DFT-PBEsol predicts that Co1 Cs1 Cu1 S2 [I-4m2] has a volume of 20.3 Å3/atom.
GLLB-SC gives Ca1 Ge1 N4 Si1 Zn1 [I-4] a calculated E_gap of 3.85 eV.